Relaxed structures from a DFT study of the gas-phase protolysis V(N(CH3)2)4 + HCOOH → V(N(CH3)2)3(HCOO) + HN(CH3)2

They can include metastable forms and fragments. Learned potentials proposed many of the starting structures.

A free molecule (7 C, 19 H, 3 N, 2 O and 1 V atoms, doublet), relaxed in ωB97X-D3(BJ):
32
pbc="F F F"
V 0.344 -0.367 0.195
C -2.412 0.401 0.087
H -2.952 0.892 0.92
H -1.92 1.181 -0.512
H -3.17 -0.097 -0.548
N -1.433 -0.546 0.58
C -2.016 -1.604 1.382
H -2.54 -1.19 2.265
H -2.76 -2.18 0.798
H -1.237 -2.295 1.731
C -0.715 -1.15 -2.431
H -1.506 -1.55 -1.784
H -1.17 -0.438 -3.146
H -0.297 -1.988 -3.02
N 0.319 -0.507 -1.64
C 1.385 0.016 -2.477
H 1 0.785 -3.174
H 2.182 0.46 -1.869
H 1.843 -0.789 -3.081
C -0.05 1.872 2.057
H 0.589 2.029 2.946
H -0.444 2.861 1.753
H -0.893 1.234 2.352
N 0.707 1.258 0.98
C 1.838 2.08 0.585
H 2.427 1.588 -0.198
H 1.499 3.064 0.21
H 2.514 2.257 1.442
O 2.638 -0.881 0.205
C 2.253 -1.832 0.902
H 2.968 -2.58 1.302
O 1.01 -1.985 1.187

The products' complex (9 C, 26 H, 4 N, 2 O and 1 V atoms, doublet), relaxed in ωB97X-D3(BJ):
42
pbc="F F F"
V 0.15 -0.148 -0.296
C -0.648 -0.852 -3.001
H 0.028 -1.601 -3.462
H -1.152 -0.31 -3.825
H -1.404 -1.405 -2.429
N 0.081 0.061 -2.147
C 1.056 0.82 -2.899
H 0.564 1.375 -3.721
H 1.57 1.548 -2.262
H 1.827 0.165 -3.352
C 1.617 2.3 0.197
H 1.428 3.242 -0.355
H 2.346 1.703 -0.367
H 2.091 2.575 1.159
N 0.391 1.556 0.411
C -0.486 2.24 1.335
H -0.748 3.248 0.959
H -0.011 2.384 2.327
H -1.416 1.676 1.48
C -0.407 -0.956 2.828
H -0.716 0.082 3.003
H -1.274 -1.513 2.458
H -0.086 -1.391 3.792
N 0.677 -0.98 1.838
C 1.889 -0.367 2.403
H 2.696 -0.383 1.662
H 1.669 0.679 2.655
H 2.216 -0.885 3.323
C -2.258 -1.714 0.156
H -1.485 -2.448 0.421
H -3.009 -1.674 0.97
H -2.78 -2.101 -0.742
N -1.671 -0.415 -0.096
C -2.638 0.536 -0.601
H -2.151 1.498 -0.813
H -3.457 0.705 0.124
H -3.098 0.177 -1.542
O 2.307 -0.7 -0.602
C 1.953 -1.889 -0.808
H 2.706 -2.632 -1.147
O 0.759 -2.26 -0.636
H 0.876 -1.948 1.606

The reactants' complex (9 C, 26 H, 4 N, 2 O and 1 V atoms, doublet), relaxed in ωB97X-D3(BJ):
42
pbc="F F F"
V 0.429 0.119 0.002
C -0.612 1.168 -2.47
H -1.458 0.554 -2.128
H -1.009 2.166 -2.737
H -0.213 0.708 -3.394
N 0.403 1.272 -1.438
C 1.581 1.994 -1.875
H 2.347 1.997 -1.084
H 1.337 3.047 -2.118
H 2.029 1.54 -2.78
C -1.423 -1.091 1.81
H -1.02 -0.679 2.754
H -2.475 -1.379 1.982
H -0.85 -1.997 1.559
N -1.327 -0.121 0.717
C -2.039 1.118 1.043
H -1.925 1.843 0.224
H -1.647 1.578 1.969
H -3.115 0.919 1.188
C 2.065 0.067 2.383
H 1.595 0.242 3.369
H 1.98 -1.004 2.15
H 3.14 0.316 2.479
N 1.434 0.86 1.345
C 1.445 2.284 1.624
H 0.906 2.831 0.837
H 2.48 2.675 1.67
H 0.961 2.512 2.592
C 0.402 -2.497 -1.202
H 0.677 -2.536 -2.273
H -0.675 -2.283 -1.14
H 0.569 -3.506 -0.777
N 1.171 -1.497 -0.484
C 2.603 -1.685 -0.616
H 2.923 -2.644 -0.166
H 3.146 -0.874 -0.107
H 2.919 -1.693 -1.677
O -4.553 -1.119 0.436
C -4.155 -1.386 -0.673
H -4.806 -1.832 -1.455
O -2.927 -1.203 -1.13
H -2.312 -0.784 -0.409
